Relaxed structures from a DFT study of Na on Al's site in Ga3AlP4 (P-43m)

They can include metastable forms and reference structures, such as a clean host or a free molecule. Learned potentials proposed many of the starting structures, and made any amorphous part.

A periodic cell (Al11Ga36NaP48, charge -1, atomic moments summing to 0.5 μB), relaxed in r2SCAN:
96
Lattice="5.4595 10.9189 5.4595 5.4595 5.4595 -10.9189 -5.4595 10.9189 -5.4595" pbc="T T T"
Ga 2.725 16.431 -13.631
Ga 2.728 21.837 -13.632
P 4.088 12.277 -12.274
P 1.359 15.018 -12.287
P 4.117 17.745 -12.252
P 4.079 23.203 -12.261
Al 0.012 10.916 -10.915
Al 5.456 10.905 -10.911
Ga 2.722 13.656 -10.923
Al -0.007 16.369 -10.919
Al 5.457 16.373 -10.909
Ga 2.731 19.115 -10.916
Al 5.458 21.838 -10.912
P 4.095 9.541 -9.551
P 1.369 12.284 -9.55
P 1.361 17.743 -9.558
P 6.799 17.742 -9.569
P 6.818 12.278 -9.547
P -1.375 15.01 -9.547
P 4.089 15.011 -9.547
P 4.086 20.483 -9.545
P 6.804 23.206 -9.537
Ga 0.02 8.176 -8.192
Ga 5.494 8.185 -8.183
Ga 2.738 10.908 -8.193
Ga -2.692 10.958 -8.227
Ga -0.006 13.639 -8.188
Ga 5.463 13.651 -8.176
Ga 2.729 16.383 -8.188
Ga 8.179 16.429 -8.173
Ga -0.005 19.097 -8.186
Ga 5.459 19.112 -8.191
Ga 2.719 21.84 -8.176
Ga 8.178 21.837 -8.185
Ga 5.408 24.56 -8.159
P 4.099 6.817 -6.829
P 1.365 9.554 -6.821
P 6.817 9.575 -6.796
P -1.369 12.296 -6.802
P 4.091 12.279 -6.819
P 1.371 15.001 -6.833
P 6.827 15.012 -6.819
P 4.1 17.741 -6.822
P 1.356 20.465 -6.82
P 6.811 20.481 -6.822
P 4.082 23.173 -6.781
Ga 2.727 8.167 -5.466
Al -0.006 10.909 -5.457
Ga 2.728 13.639 -5.452
Al 0.008 16.367 -5.479
Al 5.467 16.371 -5.454
Ga 2.734 19.108 -5.463
Ga 8.198 19.098 -5.491
Al 0.007 5.443 -5.444
Ga -2.676 8.129 -5.421
Al 5.432 10.902 -5.439
Ga 8.156 13.635 -5.405
Ga -2.729 13.668 -5.398
P 1.358 6.823 -4.086
P 4.071 9.534 -4.085
P -1.371 9.563 -4.077
P 1.353 12.281 -4.089
P 6.777 12.25 -4.079
P -1.337 15.049 -4.085
P 4.095 15.006 -4.091
P 1.378 17.714 -4.129
P 6.835 17.735 -4.1
P 4.122 20.458 -4.107
P -4.022 12.354 -4.025
P 9.462 14.912 -4.008
Ga -0.04 19.05 -2.775
Ga 2.714 5.447 -2.714
Ga -0.011 8.184 -2.72
Ga 2.723 10.916 -2.721
Ga 5.452 13.638 -2.711
Ga -0.008 13.652 -2.72
Ga 8.188 16.346 -2.723
Ga 2.732 16.369 -2.726
P 1.624 20.202 -1.621
P 1.358 4.083 -1.355
P 4.088 6.82 -1.36
P 1.359 9.549 -1.36
P 1.361 15.018 -1.362
P 4.137 17.708 -1.375
P 4.085 12.277 -1.347
P 6.808 15.002 -1.343
Na 0.132 21.676 -0.097
Ga 2.723 8.184 0.011
Al 5.455 10.906 0.013
Ga 2.719 13.65 0.011
Ga 8.175 13.637 0.012
P 4.075 9.56 1.373
P 6.797 12.292 1.376
P 4.079 15.035 1.352
Ga 5.398 13.658 2.744
P 4.044 12.33 4.044

A periodic cell (Al11Ga36NaP48, charge +1, atomic moments summing to 1.6 μB), relaxed in r2SCAN:
96
Lattice="5.4595 10.9189 5.4595 5.4595 5.4595 -10.9189 -5.4595 10.9189 -5.4595" pbc="T T T"
Ga 2.728 10.927 -13.64
Ga 0.014 13.6 -13.599
P 4.093 12.282 -12.277
P 1.366 15.009 -12.275
P 4.115 17.75 -12.261
P 4.097 23.199 -12.28
Ga 2.684 8.233 -10.873
Al -0.005 10.913 -10.889
Al 5.459 10.922 -10.915
Ga -2.729 13.645 -10.908
Ga 2.731 13.641 -10.91
Al 0.001 16.368 -10.91
Al 5.454 16.361 -10.918
Ga 2.729 19.103 -10.91
Al 5.457 21.833 -10.911
Na 5.321 5.555 -10.836
P 6.821 12.282 -9.552
P 4.091 15.008 -9.55
P 1.361 17.741 -9.556
P 6.794 17.752 -9.579
P 6.824 23.199 -9.552
P 4.094 9.563 -9.544
P 1.365 12.282 -9.549
P -1.368 15.011 -9.549
P 4.091 20.474 -9.549
Ga -0.005 8.189 -8.176
Ga -2.724 10.915 -8.183
Ga 2.722 10.923 -8.175
Ga 0.003 13.647 -8.186
Ga 5.452 13.64 -8.189
Ga 2.728 16.377 -8.191
Ga -0.002 19.102 -8.188
Ga 5.448 19.102 -8.185
Ga 2.722 21.826 -8.178
Ga 2.692 5.469 -8.143
Ga 5.439 8.217 -8.15
P 4.095 6.818 -6.814
P 1.365 9.548 -6.82
P 6.833 9.573 -6.801
P -1.356 12.278 -6.822
P 4.093 12.282 -6.818
P 1.371 15.01 -6.828
P 6.815 15.007 -6.82
P 4.092 17.738 -6.821
P 1.356 20.466 -6.82
P 6.802 20.487 -6.829
P 4.08 23.168 -6.786
Al -0.005 5.472 -5.45
Ga -2.725 8.186 -5.462
Ga 2.722 8.183 -5.451
Al 0.003 10.913 -5.453
Ga 2.725 13.645 -5.456
Ga 8.146 13.599 -5.47
Ga -2.683 13.681 -5.477
Al 0.014 16.382 -5.471
Al 5.45 16.373 -5.456
Ga 2.729 19.108 -5.459
Al 5.429 10.905 -5.447
P 1.362 6.823 -4.088
P -1.359 9.547 -4.092
P 4.08 9.542 -4.085
P 1.361 12.282 -4.093
P 6.789 12.251 -4.078
P -1.338 15.038 -4.082
P 4.091 15.01 -4.093
P 1.371 17.735 -4.103
P 6.815 17.734 -4.086
P 4.096 20.458 -4.089
P -3.915 12.453 -3.926
P 9.369 14.816 -3.904
Ga 0.042 2.775 -2.775
Ga 2.733 5.463 -2.728
Ga 0 8.184 -2.722
Ga -2.691 10.897 -2.693
Ga 2.724 10.918 -2.726
Ga 0.007 13.646 -2.726
Ga 5.443 13.644 -2.723
Ga 2.73 16.378 -2.729
Ga 0.006 19.102 -2.732
P 1.368 4.1 -1.357
P 4.095 6.821 -1.364
P 1.363 9.551 -1.364
P 4.089 12.277 -1.359
P 1.362 15.019 -1.362
P 4.102 17.731 -1.366
P 1.433 20.404 -1.428
P 6.796 14.995 -1.337
Ga 2.725 8.181 -0.004
Al 5.454 10.914 0.001
Ga 2.725 13.645 -0.006
P 4.092 9.543 1.361
P 6.826 12.272 1.366
P 4.077 15.028 1.353
Ga 2.729 5.464 2.73
Ga 2.679 10.883 2.679
P 3.881 12.495 3.876

A periodic cell (Al11Ga36NaP48, charge +3, atomic moments summing to 0.4 μB), relaxed in r2SCAN with forces of up to 0.11 eV/Å left:
96
Lattice="5.4595 10.9189 5.4595 5.4595 5.4595 -10.9189 -5.4595 10.9189 -5.4595" pbc="T T T"
P 0.097 16.487 -16.265
Ga 0.05 13.655 -13.651
Ga 2.746 10.911 -13.625
P 4.101 12.281 -12.27
P 1.373 15.044 -12.298
P 4.111 17.784 -12.265
P 4.096 23.173 -12.276
Ga 2.726 8.168 -10.874
Al 0.002 10.921 -10.904
Ga -2.716 13.666 -10.92
Ga 2.739 13.652 -10.917
Al 0.027 16.378 -10.891
Al 5.445 16.358 -10.93
Ga 2.738 19.098 -10.871
Al 5.472 21.825 -10.9
P 4.098 9.563 -9.561
P 1.361 12.287 -9.553
P -1.358 15.015 -9.551
P 4.085 15.021 -9.551
P 6.757 17.826 -9.614
P 6.824 12.3 -9.546
P 1.366 17.748 -9.532
P 4.095 20.486 -9.538
P 6.834 23.19 -9.54
Ga 8.051 16.458 -8.32
Ga 2.73 5.5 -8.204
Ga -0.009 8.206 -8.163
Ga 2.712 10.938 -8.165
Ga -2.745 10.964 -8.171
Ga 5.428 13.638 -8.196
Ga 0.017 13.664 -8.191
Ga 2.734 16.383 -8.176
Ga 0.006 19.116 -8.176
Ga 5.446 19.137 -8.157
Ga 2.755 21.826 -8.147
Ga 5.281 8.39 -7.966
Na 9.509 14.984 -6.861
P 4.095 6.803 -6.796
P 1.367 9.557 -6.811
P 6.867 9.569 -6.794
P -1.34 12.267 -6.81
P 4.091 12.283 -6.811
P 1.375 15.01 -6.82
P 6.782 15.012 -6.829
P 4.103 17.75 -6.818
P 9.59 17.694 -6.781
P 1.373 20.475 -6.808
P 6.847 20.464 -6.799
P 4.115 23.233 -6.828
Ga -2.572 13.748 -5.525
Al 0 16.363 -5.48
Ga 2.761 19.13 -5.466
Al 0.008 5.462 -5.442
Ga -2.738 8.195 -5.403
Ga 2.714 8.2 -5.425
Al 0.027 10.92 -5.434
Al 5.433 10.911 -5.447
Ga 8.056 13.525 -5.382
Ga 2.735 13.655 -5.447
Al 5.442 16.383 -5.445
P 1.367 6.813 -4.078
P -1.359 9.565 -4.089
P 4.091 9.553 -4.078
P 1.38 12.291 -4.085
P 4.103 15.013 -4.079
P 9.607 15.061 -4.142
P 1.442 17.689 -4.142
P 6.801 17.751 -4.082
P 4.076 20.494 -4.058
P 6.769 12.232 -4.006
P -1.335 15.025 -4.043
Ga 0.071 18.986 -2.853
Ga 0.044 2.716 -2.712
Ga 2.753 5.458 -2.722
Ga 0.006 8.182 -2.709
Ga -2.627 10.9 -2.658
Ga 2.735 10.927 -2.717
Ga 0.047 13.65 -2.708
Ga 5.442 13.671 -2.686
Ga 2.767 16.369 -2.698
P 4.102 6.825 -1.36
P 1.365 9.56 -1.367
P 1.384 15.03 -1.352
P 6.849 15.036 -1.376
P 1.372 4.077 -1.328
P 4.096 12.288 -1.347
P 4.086 17.77 -1.335
P 1.309 20.529 -1.296
Al 0.019 5.476 0.013
Ga 2.718 8.178 -0.021
Al 5.471 10.927 -0.003
Ga 2.759 13.676 -0.001
P 4.085 9.553 1.331
P 6.833 12.296 1.357
P 4.115 15.003 1.401
Ga 2.719 5.474 2.717

A periodic cell (Al5Ga18NaP24, charge +4), relaxed in HSE06:
48
Lattice="-5.4595 -5.4595 5.4595 -5.4595 5.4595 5.4595 -5.4595 0 -10.9189" pbc="T T T"
P -6.718 -1.257 -9.578
Ga -8.125 0.083 -8.181
P -9.527 -1.291 -6.806
P -6.84 1.421 -6.741
Ga -7.854 -2.392 -5.691
Al -10.869 0.072 -5.397
Al -5.425 0.088 -5.392
P -10.774 -5.303 -5.3
Ga -8.2 2.809 -5.345
P -12.276 -1.289 -4.051
P -6.762 -1.299 -4.006
P -9.509 1.404 -4.044
Ga -2.821 0.108 -2.807
Ga -8.143 0.086 -2.688
Ga -10.819 2.805 -2.738
Ga -13.641 0.079 -2.642
Ga -11.147 -2.391 -2.387
P -12.198 1.417 -1.363
P -6.75 -4.016 -1.294
P -9.457 -1.29 -1.301
P -4.09 -1.328 -1.322
P -6.788 1.409 -1.314
P -9.558 4.148 -1.292
P -15.048 -1.256 -1.244
Al -5.462 0.007 0.04
Ga -8.124 -2.673 0.066
Al -10.833 0.096 0.064
Ga -8.149 2.748 0.051
P -4.015 1.352 1.343
P -9.562 -3.961 1.374
P -12.218 -1.302 1.378
P -9.482 1.404 1.428
P -6.792 4.138 1.381
P -6.778 -1.35 1.451
Ga -5.361 2.651 2.655
Ga -10.886 -2.672 2.819
Ga -5.416 -2.703 2.808
Ga -8.147 0.017 2.78
Ga -10.846 2.746 2.753
Ga -13.34 -0.21 3.054
P -6.786 1.378 4.144
Na -6.828 4.105 4.104
P -6.719 -4.122 4.213
P -9.48 -1.346 4.151
Ga -8.129 -2.703 5.519
Al -10.859 0.006 5.5
Ga -8.274 2.649 5.567
P -9.574 1.36 6.934

A periodic cell (Al5Ga18NaP24, charge +3, net moment 1 μB), relaxed in HSE06 with forces of up to 0.23 eV/Å left:
48
Lattice="-5.4595 -5.4595 5.4595 -5.4595 5.4595 5.4595 -5.4595 0 -10.9189" pbc="T T T"
P -6.73 -1.272 -9.574
Ga -8.124 0.04 -8.138
P -6.828 1.428 -6.752
P -9.488 -1.341 -6.743
Ga -8.038 -2.638 -5.426
Al -10.856 0.056 -5.408
Al -5.439 0.061 -5.415
P -10.765 -5.295 -5.282
Ga -8.191 2.807 -5.345
P -12.263 -1.292 -4.045
P -6.758 -1.311 -4.022
P -9.516 1.404 -4.041
Ga -2.818 0.129 -2.811
Ga -5.39 -2.688 -2.697
Ga -8.119 0.078 -2.703
Ga -10.83 2.808 -2.71
Ga -13.614 0.088 -2.625
Ga -11.072 -2.437 -2.439
P -6.749 -4.017 -1.31
P -9.437 -1.292 -1.308
P -4.069 -1.32 -1.316
P -12.203 1.438 -1.33
P -6.781 1.417 -1.315
P -9.532 4.2 -1.346
P -15.044 -1.254 -1.245
Al -5.452 0.015 0.04
Al -10.832 0.086 0.042
Ga -8.157 2.785 0.014
Ga -8.107 -2.676 0.06
P -9.577 -3.96 1.358
P -12.219 -1.287 1.372
P -3.992 1.335 1.355
P -9.487 1.427 1.41
P -6.793 4.134 1.385
P -6.766 -1.345 1.456
Ga -5.345 2.649 2.653
Ga -10.899 -2.65 2.806
Ga -5.398 -2.689 2.83
Ga -8.149 0.036 2.767
Ga -13.463 -0.01 2.858
P -9.477 -1.338 4.148
P -6.781 1.382 4.144
Na -6.819 4.108 4.107
P -6.724 -4.123 4.205
Ga -8.121 -2.702 5.52
Al -10.878 0.006 5.485
Ga -8.27 2.646 5.587
P -9.581 1.346 6.94

A periodic cell (Al5Ga18NaP24, charge +2), relaxed in HSE06 with forces of up to 0.19 eV/Å left:
48
Lattice="-5.4595 -5.4595 5.4595 -5.4595 5.4595 5.4595 -5.4595 0 -10.9189" pbc="T T T"
P -6.757 -1.306 -9.563
Ga -8.147 -0.046 -8.05
P -6.845 1.416 -6.73
P -9.412 -1.488 -6.576
Al -5.399 0.024 -5.472
Al -10.822 0.015 -5.399
P -10.843 -5.319 -5.282
Ga -8.18 2.83 -5.319
Ga -8.115 -3.018 -5.022
P -6.73 -1.331 -4.076
P -12.276 -1.291 -4.024
P -9.517 1.413 -4.027
Ga -2.834 0.135 -2.82
Ga -5.382 -2.664 -2.694
Ga -8.075 0.058 -2.744
Ga -10.805 2.843 -2.662
Ga -13.597 0.117 -2.583
Ga -11.094 -2.432 -2.403
P -9.432 4.357 -1.512
P -9.398 -1.308 -1.327
P -4.067 -1.312 -1.305
P -6.782 1.428 -1.327
P -12.199 1.475 -1.283
P -15.066 -1.249 -1.234
Ga -8.175 2.867 -0.075
Ga -8.064 -2.712 0.034
Al -5.462 0.022 0.049
Al -10.814 0.065 0.008
P -9.587 -3.955 1.336
P -12.226 -1.233 1.383
P -3.987 1.292 1.403
P -9.477 1.464 1.362
P -6.793 4.138 1.372
P -6.76 -1.36 1.468
Ga -13.587 0.447 2.424
Ga -8.147 0.057 2.74
Ga -5.348 2.643 2.656
Ga -10.914 -2.623 2.782
Ga -5.368 -2.667 2.886
P -9.465 -1.342 4.141
P -12.191 1.413 4.102
Na -6.851 4.081 4.087
P -6.751 -4.133 4.195
P -6.771 1.36 4.162
Ga -8.131 -2.72 5.544
Al -10.882 0.011 5.464
Ga -8.281 2.632 5.603
P -9.593 1.338 6.962

A periodic cell (Al5Ga18NaP24, charge +1, net moment 3 μB), relaxed in HSE06:
48
Lattice="-5.4595 -5.4595 5.4595 -5.4595 5.4595 5.4595 -5.4595 0 -10.9189" pbc="T T T"
P -9.574 -1.368 -6.8
P -6.809 1.353 -6.833
Ga -8.122 -2.685 -5.493
Al -5.44 0.006 -5.478
Ga -8.182 2.729 -5.471
P -6.786 -1.339 -4.097
P -9.534 1.353 -4.111
P -9.34 -3.905 -3.912
P -12.513 3.826 -3.862
Ga -2.763 -0.039 -2.797
Ga -10.941 -2.685 -2.701
Ga -13.647 -0.012 -2.722
Ga -8.171 0.002 -2.743
Ga -10.85 2.664 -2.684
P -6.799 -4.079 -1.357
P -4.094 -1.364 -1.376
P -9.535 -1.34 -1.36
P -12.276 1.332 -1.351
P -6.811 1.366 -1.382
P -9.538 4.093 -1.362
Ga -8.178 -2.721 -0.015
Al -10.906 -0.007 0.02
Al -5.457 0.009 -0.029
Ga -8.177 2.712 -0.011
Na -0.178 0.097 0.158
P -9.557 -4.077 1.329
P -6.823 -1.339 1.333
P -4.097 1.355 1.346
P -6.817 4.08 1.345
P -12.268 -1.379 1.352
P -9.546 1.366 1.357
Ga -10.912 -2.735 2.717
Ga -5.418 -2.684 2.668
Ga -8.183 0.003 2.716
Ga -10.905 2.727 2.714
Ga -5.457 2.732 2.721
Ga -13.588 -0.039 2.759
Ga -2.781 0.029 2.771
P -7.018 -3.891 3.869
P -4.048 4.042 4.048
P -9.57 -1.342 4.071
P -6.81 1.353 4.077
Ga -8.232 2.663 5.4
Ga -8.232 -2.679 5.479
Al -10.931 -0.008 5.455
Al -5.467 0.009 5.467
P -6.82 -1.355 6.815
P -9.566 1.328 6.824

A periodic cell (Al5Ga18NaP24, net moment 2 μB), relaxed in HSE06:
48
Lattice="-5.4595 -5.4595 5.4595 -5.4595 5.4595 5.4595 -5.4595 0 -10.9189" pbc="T T T"
P -6.837 1.319 -6.83
Ga -8.115 -2.699 -5.509
Al -5.448 -0.007 -5.489
Ga -8.215 2.718 -5.507
Na -10.928 -5.132 -5.447
P -6.792 -1.347 -4.09
P -9.559 1.362 -4.1
P -4.117 1.368 -4.126
P -9.274 -3.853 -3.818
Ga -2.789 -0.079 -2.796
Ga -10.963 2.715 -2.751
Ga -10.967 -2.701 -2.666
Ga -13.648 -0.071 -2.721
Ga -8.196 0.004 -2.748
Ga -5.472 2.719 -2.736
P -12.275 1.315 -1.366
P -6.824 1.351 -1.373
P -9.567 4.055 -1.366
P -4.092 -1.396 -1.35
P -9.55 -1.34 -1.342
Ga -8.189 -2.728 -0.004
Al -10.928 -0.002 0.029
Al -5.452 -0.002 -0.027
Ga -8.19 2.708 -0.004
P -12.288 -1.398 1.348
P -6.829 -1.344 1.341
P -4.102 1.319 1.367
P -9.553 1.352 1.37
P -6.816 4.052 1.362
Ga -5.407 -2.703 2.664
Ga -2.734 -0.073 2.72
Ga -8.182 0.004 2.743
Ga -10.907 2.721 2.732
Ga -13.591 -0.079 2.79
Ga -5.417 2.72 2.75
P -7.1 -3.857 3.815
P -4.12 -1.377 4.122
P -9.588 -1.347 4.086
P -12.262 1.368 4.121
P -6.821 1.363 4.098
Ga -8.264 -2.698 5.5
Al -10.935 -0.01 5.486
Al -5.463 0.006 5.46
Ga -8.169 2.715 5.502
P -6.803 -1.379 6.798
P -9.546 1.315 6.824
P -6.859 4.059 6.855
P -9.529 -1.388 9.528

A periodic cell (Al5Ga18NaP24, charge -1, net moment 1 μB), relaxed in HSE06:
48
Lattice="-5.4595 -5.4595 5.4595 -5.4595 5.4595 5.4595 -5.4595 0 -10.9189" pbc="T T T"
P -6.8 1.334 -6.87
Al -5.439 0.013 -5.487
Ga -8.186 -2.696 -5.411
Ga -8.121 2.657 -5.423
P -6.79 -1.311 -4.1
P -9.578 1.375 -4.082
P -9.468 -4.018 -4.026
Ga -13.582 0.051 -2.784
Ga -10.873 -2.72 -2.736
Ga -5.465 -2.704 -2.72
Ga -8.196 0.009 -2.736
Ga -2.753 0.064 -2.741
Ga -10.982 2.725 -2.706
P -4.076 -1.361 -1.372
P -6.83 1.386 -1.383
P -9.555 4.098 -1.385
P -6.798 -4.075 -1.323
P -9.564 -1.32 -1.339
P -12.289 1.351 -1.302
Na -16.236 -0.121 -0.134
Al -5.456 0.013 -0.051
Ga -8.187 -2.696 -0.003
Al -10.923 0.006 0.041
Ga -8.208 2.736 -0.013
P -9.576 -4.067 1.324
P -6.819 -1.306 1.325
P -4.075 1.336 1.318
P -12.298 -1.348 1.389
P -9.56 1.384 1.382
P -6.864 4.099 1.366
Ga -10.917 -2.714 2.721
Ga -5.513 -2.697 2.723
Ga -2.739 -0.06 2.716
Ga -8.194 0.006 2.73
Ga -5.512 2.659 2.654
Ga -13.644 0.063 2.756
P -3.814 3.808 3.806
P -6.887 -4.024 4.007
P -4.117 -1.366 4.113
P -9.584 -1.331 4.098
P -6.848 1.374 4.11
Ga -8.185 -2.724 5.405
Al -5.455 0.009 5.447
Al -10.938 -0.004 5.486
Ga -8.216 2.728 5.518
P -6.797 -1.375 6.792
P -9.603 1.351 6.843
P -6.883 4.017 6.881

A periodic cell (Al5Ga18NaP24, charge -2), relaxed in HSE06:
48
Lattice="-5.4595 -5.4595 5.4595 -5.4595 5.4595 5.4595 -5.4595 0 -10.9189" pbc="T T T"
P -6.795 1.322 -6.863
Al -5.431 0.004 -5.505
Ga -8.171 2.694 -5.524
Na -10.92 -5.433 -5.447
Ga -8.174 -2.703 -5.419
P -6.777 -1.313 -4.102
P -9.558 1.381 -4.098
P -9.445 -3.969 -3.981
Ga -2.737 0.052 -2.751
Ga -10.882 -2.701 -2.714
Ga -5.459 -2.709 -2.718
Ga -13.637 -0.062 -2.726
Ga -8.201 0.008 -2.745
Ga -10.982 2.688 -2.704
P -4.064 -1.372 -1.377
P -6.827 1.378 -1.388
P -9.546 4.072 -1.39
P -6.799 -4.079 -1.321
P -9.566 -1.305 -1.32
P -12.302 1.32 -1.308
Al -5.443 0.007 -0.06
Ga -8.19 -2.698 -0.002
Ga -8.19 2.735 -0.002
Al -10.94 0.006 0.059
P -9.579 -4.077 1.321
P -6.815 -1.304 1.318
P -4.079 1.322 1.306
P -12.318 -1.374 1.374
P -9.554 1.378 1.384
P -6.836 4.073 1.386
Ga -10.923 -2.71 2.714
Ga -5.497 -2.702 2.709
Ga -2.746 -0.062 2.723
Ga -8.18 0.009 2.742
Ga -13.64 0.052 2.749
Ga -5.399 2.69 2.702
P -6.925 -3.976 3.98
P -4.014 3.983 4.006
P -4.122 -1.368 4.121
P -9.6 -1.316 4.098
P -6.822 1.38 4.097
Ga -8.202 -2.707 5.412
Al -10.948 0.001 5.503
Al -5.46 0.005 5.459
Ga -8.213 2.692 5.516
P -6.799 -1.369 6.795
P -9.586 1.321 6.859
P -6.917 3.974 6.916

A periodic cell (Al5Ga18NaP24, charge -1, net moment 1 μB), relaxed in HSE06:
48
Lattice="-5.4595 -5.4595 5.4595 -5.4595 5.4595 5.4595 -5.4595 0 -10.9189" pbc="T T T"
P -6.827 1.303 -6.852
Ga -8.134 -2.667 -5.53
Al -5.432 0.006 -5.494
Ga -8.21 2.693 -5.533
Na -10.78 -5.287 -5.298
P -6.791 -1.333 -4.104
P -9.57 1.362 -4.107
P -4.107 1.364 -4.126
P -9.253 -3.789 -3.792
Ga -8.206 0.01 -2.754
Ga -10.998 -2.67 -2.683
Ga -5.448 -2.721 -2.728
Ga -2.724 0.025 -2.733
Ga -10.992 2.689 -2.74
Ga -5.463 2.726 -2.747
P -4.083 -1.375 -1.372
P -12.302 1.301 -1.352
P -6.833 1.365 -1.39
P -9.574 4.049 -1.378
P -6.813 -4.082 -1.343
P -9.567 -1.329 -1.345
Ga -8.199 -2.714 0.001
Al -10.941 0.001 0.037
Al -5.453 0.003 -0.045
Ga -8.19 2.719 -0.001
P -12.303 -1.406 1.34
P -6.83 -1.322 1.317
P -4.099 1.336 1.323
P -9.564 1.361 1.366
P -6.838 4.074 1.369
Ga -5.524 -2.734 2.698
Ga -2.759 -0.071 2.694
Ga -8.192 -0.003 2.732
Ga -5.426 2.707 2.718
Ga -13.598 -0.067 2.784
P -6.893 -4.026 4.019
P -4.057 4.025 4.04
P -4.148 -1.374 4.089
P -9.603 -1.334 4.083
P -6.831 1.361 4.087
Ga -8.221 -2.738 5.391
Al -10.942 -0.009 5.486
Al -5.471 -0.002 5.45
Ga -8.198 2.703 5.494
P -6.837 -1.37 6.771
P -9.588 1.335 6.831
P -6.888 4.012 6.875
Ga -8.219 -0.069 8.175

A periodic cell (Al5Ga18NaP24, charge +4), relaxed in DD-RSH-CAM:
48
Lattice="-5.4595 -5.4595 5.4595 -5.4595 5.4595 5.4595 -5.4595 0 -10.9189" pbc="T T T"
P -6.713 -1.253 -9.584
Ga -8.125 0.076 -8.179
P -9.532 -1.293 -6.796
P -6.835 1.415 -6.74
Ga -7.864 -2.406 -5.677
Al -10.87 0.075 -5.398
Al -5.428 0.087 -5.389
P -10.771 -5.302 -5.296
Ga -8.201 2.808 -5.348
P -12.268 -1.292 -4.058
P -6.759 -1.298 -4.004
P -9.512 1.399 -4.047
Ga -2.823 0.113 -2.807
Ga -8.141 0.087 -2.687
Ga -10.821 2.804 -2.738
Ga -13.639 0.072 -2.643
Ga -11.134 -2.405 -2.399
P -12.197 1.411 -1.359
P -6.746 -4.017 -1.291
P -9.456 -1.289 -1.3
P -4.087 -1.323 -1.317
P -6.784 1.41 -1.309
P -9.565 4.157 -1.292
P -15.056 -1.253 -1.239
Al -5.462 0.006 0.04
Ga -8.15 2.755 0.05
Ga -8.122 -2.672 0.066
Al -10.83 0.095 0.06
P -4.017 1.345 1.34
P -9.57 -3.959 1.369
P -12.219 -1.293 1.37
P -9.484 1.402 1.422
P -6.79 4.145 1.384
P -6.773 -1.348 1.451
Ga -5.36 2.652 2.654
Ga -10.891 -2.665 2.818
Ga -5.416 -2.706 2.811
Ga -8.145 0.021 2.781
Ga -10.841 2.748 2.755
Ga -13.352 -0.196 3.042
P -6.782 1.381 4.148
Na -6.829 4.107 4.105
P -6.714 -4.13 4.218
P -9.482 -1.341 4.153
Ga -8.128 -2.706 5.517
Al -10.861 0.006 5.498
Ga -8.275 2.649 5.57
P -9.577 1.352 6.932

A periodic cell (Al5Ga18NaP24, charge +3, net moment 1 μB), relaxed in DD-RSH-CAM:
48
Lattice="-5.4595 -5.4595 5.4595 -5.4595 5.4595 5.4595 -5.4595 0 -10.9189" pbc="T T T"
P -6.724 -1.276 -9.573
Ga -8.122 0.034 -8.135
P -6.819 1.422 -6.754
P -9.488 -1.345 -6.731
Ga -8.054 -2.654 -5.398
Al -10.853 0.057 -5.405
Al -5.436 0.059 -5.417
P -10.778 -5.304 -5.29
Ga -8.185 2.806 -5.349
P -12.252 -1.299 -4.051
P -6.753 -1.306 -4.023
P -9.513 1.4 -4.041
Ga -2.823 0.13 -2.81
Ga -5.387 -2.689 -2.699
Ga -8.115 0.078 -2.699
Ga -10.829 2.804 -2.704
Ga -13.609 0.078 -2.627
Ga -11.045 -2.46 -2.46
P -6.74 -4.019 -1.303
P -9.439 -1.287 -1.304
P -4.076 -1.316 -1.311
P -12.213 1.438 -1.324
P -6.779 1.42 -1.31
P -9.528 4.21 -1.35
P -15.049 -1.253 -1.24
Al -5.455 0.019 0.041
Al -10.84 0.083 0.036
Ga -8.159 2.789 0.016
Ga -8.108 -2.676 0.058
P -9.584 -3.959 1.354
P -12.226 -1.275 1.373
P -3.998 1.33 1.359
P -9.494 1.419 1.4
P -6.792 4.145 1.382
P -6.764 -1.343 1.451
Ga -5.351 2.653 2.652
Ga -5.395 -2.685 2.828
Ga -10.902 -2.644 2.807
Ga -13.478 0.021 2.844
Ga -8.146 0.041 2.764
P -9.474 -1.334 4.148
Na -6.825 4.109 4.105
P -6.72 -4.122 4.204
P -6.775 1.38 4.151
Ga -8.123 -2.705 5.521
Al -10.871 0.006 5.485
Ga -8.271 2.647 5.585
P -9.578 1.343 6.94

A periodic cell (Al5Ga18NaP24, charge +2), relaxed in DD-RSH-CAM:
48
Lattice="-5.4595 -5.4595 5.4595 -5.4595 5.4595 5.4595 -5.4595 0 -10.9189" pbc="T T T"
P -6.755 -1.303 -9.564
Ga -8.148 -0.053 -8.042
P -6.838 1.415 -6.735
P -9.424 -1.489 -6.567
Al -5.405 0.025 -5.47
Al -10.826 0.021 -5.399
P -10.845 -5.329 -5.288
Ga -8.179 2.824 -5.315
Ga -8.123 -3.011 -5.019
P -6.726 -1.33 -4.072
P -12.265 -1.296 -4.03
P -9.523 1.408 -4.023
Ga -2.835 0.138 -2.819
Ga -5.376 -2.668 -2.691
Ga -8.069 0.064 -2.742
Ga -10.81 2.842 -2.657
Ga -13.595 0.112 -2.591
Ga -11.068 -2.451 -2.423
P -9.439 4.37 -1.513
P -9.393 -1.304 -1.329
P -4.066 -1.307 -1.299
P -6.772 1.429 -1.322
P -12.203 1.468 -1.278
P -15.062 -1.249 -1.229
Ga -8.178 2.87 -0.082
Ga -8.065 -2.712 0.038
Al -10.81 0.064 0.004
Al -5.459 0.025 0.051
P -9.597 -3.957 1.335
P -12.227 -1.223 1.378
P -3.989 1.286 1.409
P -9.477 1.462 1.353
P -6.796 4.141 1.369
P -6.753 -1.356 1.464
Ga -13.6 0.452 2.427
Ga -8.148 0.057 2.737
Ga -5.349 2.647 2.655
Ga -10.916 -2.615 2.783
Ga -5.371 -2.67 2.885
P -9.468 -1.336 4.146
P -12.193 1.411 4.105
Na -6.85 4.083 4.086
P -6.748 -4.134 4.205
P -6.767 1.358 4.159
Ga -8.136 -2.721 5.548
Al -10.886 0.011 5.464
Ga -8.277 2.63 5.599
P -9.596 1.336 6.953
